Calculations on C on B's site next to Si on B's site in BN in F-43m (charge 0, Cs symmetry, atom: the defect's C, with 3 N and 1 Si as neighbours) with r²SCAN yield a single-atom (Einstein) wavenumber (stiffest axis, with all other atoms held) of 982 cm-1, a single-atom (Einstein) wavenumber (middle axis, with all other atoms held) of 973 cm-1 and a single-atom (Einstein) wavenumber (softest axis, with all other atoms held) of 792 cm-1.